{"compound": "GaN (gallium mononitride)", "system": "B-N pair (B_Ga–N_i), charge +1, spin 1, about Cs symmetry, nucleus: Ga with 4 N at 1.89 to 2.12 Å, 2.12 Å from the atom with the most spin", "method": "DD-PBE0 on HSE06 geometries", "remark": "the isotropic part lacks core polarization", "isotropic hyperfine parameter a(⁶⁹Ga) [MHz]": 4.25, "axial hyperfine coupling constant b of ⁶⁹Ga (with A∥ = a + 2b) [MHz]": 3.64}
{"compound": "monoclinic gallium sesquioxide", "system": "N-N pair (NO–NO), charge +1, spin 1/2, on the O site with 3 Ga at a mean 1.87 Å and the O site with 3 Ga at a mean 1.87 Å, about C2h symmetry, nucleus: Ga with 6 O at 1.91 to 2.12 Å, 4.35 Å from the atom with the most spin, mean of 4 alike", "method": "DD-PBE0 on HSE06 geometries", "remark": "this charge is never the stable one; the isotropic part lacks core polarization", "isotropic hyperfine parameter a(⁶⁹Ga) [MHz]": -3.12, "axial hyperfine coupling constant b of ⁶⁹Ga (with A∥ = a + 2b) [MHz]": 0.17}